First-principles data

Si(111), with one H on each top Si atom, surface Si atom (bonded to 3 Si, and to F of the adsorbate; level with the adsorbate-free surface's top heavy atom; one of 2 alike) beside reacted ClF3 (split into ClF (with no bond to the surface) and 2 × F (on Si)), coverage 0.87 per nm² by r2SCAN+rVV10 (remark: other products may be lower) => shortest bond length Si-Si 2.34 Å, longest bond length Si-Si 2.35 Å, bond length Si-F (to the adsorbate) 1.61 Å